DFT results

Compound; Theory; Remark; Energy of substitutional Pd above the most favourable Pd configuration there [eV]; Excess energy of the Pd_Au–V_Au defect complex over the most favorable Pd state there [eV]; Excess energy of interstitial or interstitialcy Pd over the most favorable Pd state there [eV]
Pd diffusion along the Σ7(321)[-111] STGB in fcc Au; RPBE; the same calculation in r2SCAN missed its lab check; 0.00; 0.25; 0.51